La3Cu2Zn7 in C2/m, (100) surface, 8.8 Å film by r²SCAN+SOC -> electronic density of states near the Fermi level (within about 0.2 eV) 0.688 states/eV per atom
Ni2Ga2Al, thin film exposing the (11-20) face, slab thickness of about 8 Å, surface indexed in the ordered cell by DFT-LDA -> electronic density of states near the Fermi level (within about 0.2 eV) 0.427 states/eV per atom
NbRh (0 0 1) surface in P2/m, no. 10, d_slab = 4.5 Å by r²SCAN -> electronic density of states near the Fermi level (within about 0.2 eV) 1.228 states/eV per atom
TaW2Mo (0 1 0) surface in Immm, no. 71, d_slab = 8.9 Å by GGA-PBEsol -> electronic density of states near the Fermi level (within about 0.2 eV) 0.670 states/eV per atom
Sr3InO in P63/mmc, (11-20) surface, 10.9 Å film by r²SCAN -> electronic density of states near the Fermi level (within about 0.2 eV) 0.784 states/eV per atom
CaCo2Sn2 (1 0 0) surface in I4/mmm, no. 139, d_slab = 6.3 Å by vdW-DF-cx+SOC -> electronic density of states near the Fermi level (within about 0.2 eV) 1.294 states/eV per atom, largest single-site spin moment (m_max) 1.364 μ_B, largest orbital moment magnitude on any atom 0.171 μ_B
CaIrNiP2 in I-4m2, no. 119 by GGA-PBEsol -> electronic density of states near the Fermi level (within about 0.2 eV) 0.619 states/eV per atom, C11 233.2 GPa, C12 68.32 GPa, C13 102.2 GPa, C33 245.4 GPa, C44 79.65 GPa
BaPdNiGa (11-20) surface in R3m, no. 160, d_slab = 6.4 Å by MGGAC -> electronic density of states near the Fermi level (within about 0.2 eV) 0.515 states/eV per atom
IrPdCuGa (1 1 0) surface in F-43m, no. 216, d_slab = 4.2 Å by GGA-PBEsol -> electronic density of states near the Fermi level (within about 0.2 eV) 0.868 states/eV per atom
LaNiRuGe2 in I-4m2, (100) surface, 10.2 Å film by DFT-LDA -> electronic density of states near the Fermi level (within about 0.2 eV) 0.484 states/eV per atom
Ta5Ru in Cmmm, no. 65 by WC -> electronic density of states near the Fermi level (within about 0.2 eV) 0.802 states/eV per atom
BaSr8Ca4, thin film exposing the (100) face, approximately 7 Å thick, indexed in the ordered unit cell, with Na on the outermost Ca sites by HSE (remark: doubtful) -> electronic density of states near the Fermi level (within about 0.2 eV) 0.864 states/eV per atom
vanadium tetraphosphide (0 0 1) surface in C2/c, no. 15, d_slab = 5.4 Å by MS1 -> electronic density of states near the Fermi level (within about 0.2 eV) 0.358 states/eV per atom
MnFeAl2 in I-4m2, no. 119 by PBEsol+SOC -> electronic density of states near the Fermi level (within about 0.2 eV) 0.742 states/eV per atom, largest single-site spin moment (m_max) 2.477 μ_B, largest orbital moment magnitude on any atom 0.061 μ_B
ScGe3 (0 0 1) surface in Cmcm, no. 63, d_slab = 5.7 Å by GGA-PBEsol (remark: doubtful) -> electronic density of states near the Fermi level (within about 0.2 eV) 0.620 states/eV per atom
V2MoAu in P4/nmm, (001) surface, 12.3 Å film by HSE03 -> electronic density of states near the Fermi level (within about 0.2 eV) 0.608 states/eV per atom
Hf2Mn3Ga (10-10) surface in P6_3/mmc, no. 194, d_slab = 12.7 Å by r²SCAN -> electronic density of states near the Fermi level (within about 0.2 eV) 0.798 states/eV per atom, spin polarisation near the Fermi level -32.61 %, largest single-site spin moment (m_max) 4.019 μ_B
SrHgPb in P6_3mc, no. 186 by rev-vdW-DF2 (remark: doubtful) -> electronic density of states near the Fermi level (within about 0.2 eV) 0.255 states/eV per atom
MnS5F in P1, sheet, 2 layers by DFT-LDA -> electronic density of states near the Fermi level (within about 0.2 eV) 0.311 states/eV per atom, spin polarisation near the Fermi level 21.97 %, largest single-site spin moment (m_max) 4.008 μ_B
PtPd4Cu4 in I4/mmm, no. 139 by rev-vdW-DF2 -> electronic density of states near the Fermi level (within about 0.2 eV) 0.832 states/eV per atom
B8 aluminum phosphide (10-10) surface, d_slab = 18.6 Å by DFT-LDA -> electronic density of states near the Fermi level (within about 0.2 eV) 0.224 states/eV per atom
WAl, thin film exposing the (001) face, ~11 Å thick, outermost Al replaced by Ni by MS-B86bl (remark: doubtful) -> electronic density of states near the Fermi level (within about 0.2 eV) 0.718 states/eV per atom
Ta2Co6B in Fm-3m, (111) surface, 16.9 Å film by GGA-PBEsol -> electronic density of states near the Fermi level (within about 0.2 eV) 0.616 states/eV per atom, spin polarisation near the Fermi level -47.08 %, largest single-site spin moment (m_max) 0.343 μ_B
2H-gold (11-20) surface, d_slab = 8.5 Å by HSE03 (remark: doubtful) -> electronic density of states near the Fermi level (within about 0.2 eV) 0.174 states/eV per atom